At the DD-PBE0 on HSE06 geometries level, interstitial C in 3C-SiC (space group F-43m) (3C polytype, charge 0, spin 1, about D2d symmetry, nucleus: Si with 4 C at 1.88 to 1.90 Å, 3.46 Å from the atom with the most spin, mean of 8 alike) shows an atomic spin population (Voronoi partitioning) of 0.001 electrons. At the r2SCAN on HSE06 geometries level, the silicon-vacancy pair (Si_N–V_N) in beta-trisilicon tetranitride (space group P63/m) (charge -3, spin 1/2, on the N site with 3 Si at a mean 1.74 Å and the N site with 3 Si at a mean 1.74 Å, about C1 symmetry, nucleus: Si with 3 N at 1.85 to 1.90 Å and 1 Si at 2.34 Å, with the most spin) shows an atomic spin population (Voronoi partitioning) of 0.220 electrons. At the r2SCAN on HSE06 geometries level, Pt on Si's site next to interstitial C in diamond cubic Si (space group Fd-3m) (charge +1, spin 1/2, about Cs symmetry, nucleus: Si with 1 C at 1.81 Å and 3 Si at 2.34 to 2.39 Å, 1.81 Å from the atom with the most spin) shows an atomic spin population (Voronoi partitioning) of 0.006 electrons. According to DD-PBE0 on HSE06 geometries, the boron-germanium pair (B_Si–Ge_Si) in quartz (silicon(IV) oxide) (space group P3221) (charge 0, spin 1/2, about C1 symmetry, nucleus: Si with 4 O at 1.61 to 1.62 Å, 3.33 Å from the atom with the most spin) has an atomic spin population (Voronoi partitioning) of 0.000 electrons. At the r2SCAN on HSE06 geometries level, an arsenic dopant on a hafnium site in monoclinic hafnium(IV) oxide (charge -2, spin 1/2, about C1 symmetry, nucleus: Hf with 7 O at 1.96 to 2.27 Å, 3.29 Å from the atom with the most spin) (remark: this charge is never the stable one) shows an atomic spin population (Voronoi partitioning) of 0.005 electrons. According to r2SCAN on HSE06 geometries, a germanium–silicon divacancy (V_Ge–V_Si) in zinc-blende Si0.5Ge0.5 (space group F-43m) (an ordered alloy, charge -2, spin 1, about Cs symmetry, nucleus: Si with 4 Ge at 2.40 to 2.42 Å, 8.06 Å from the atom with the most spin, mean of 2 alike) has an atomic spin population (Voronoi partitioning) of 0.018 electrons.